CsRbCu₄F₁₂(100) surface (I-4m2) by r2SCAN+rVV10 → surface energy 0.63 J/m2
Zn₄MoN₄ (P1) by DFT-r2SCAN → volume 12.6 Å³/atom
Ta4N (P-421m) by DFT-r2SCAN → energy of formation -0.60 eV/atom
IrMoO₆ (Pn-3) by r2SCAN+U → energy of formation -1.24 eV/atom
CuInO (P3) by DFT-r2SCAN → net moment 0.00 μB/atom
Mo₉Ge (C2/m) by DFT-r2SCAN → density 10.05 g/cm³, energy above competing phases 83 meV/atom, cohesive energy 5.43 eV/atom, states at Fermi level 0.63 per eV per atom
YAg₃PdO₄ (C2/m) by DFT-r2SCAN → theoretical least direct gap 1.22 eV
Tl₂NiF₆ (F-43m) by DFT-r2SCAN → net moment 0.00 μB/atom
NaMoSi2O6 (P-1) by DFT-r2SCAN → energy of formation -2.58 eV/atom
LiBH₄ (P4₂/m) by DFT-r2SCAN → density 0.70 g/cm³, energy above competing phases 19 meV/atom, cohesive energy 3.21 eV/atom; vs lab value: LiBH4 (Pnma): density = 0.666 g/cm³
ScSb₃Te₆ (P2₁/m) by r2SCAN+rVV10 → density 6.02 g/cm³, energy above competing phases 0 meV/atom, cohesive energy 3.22 eV/atom
Mg2SnF6 (P-31m) by DFT-r2SCAN → bulk modulus 75 GPa
Cu₂Au₂TiO₄ (P2₁) by r2SCAN+U → net moment 0.01 μB/atom
ThMn₄C₄ (I4/m) by DFT-r2SCAN → largest atomic moment 2.42 μB, magnetisation 1.11 T, size of the spin polarisation at Fermi level 16 %, lead of parallel spins over the best other order 8 meV per magnetic atom
TaPtAs (Pnma) by DFT-PBEsol → volume 16.5 Å³/atom
As2TeS2 (P4/mbm) by r2SCAN+rVV10 → net moment 0.00 μB/atom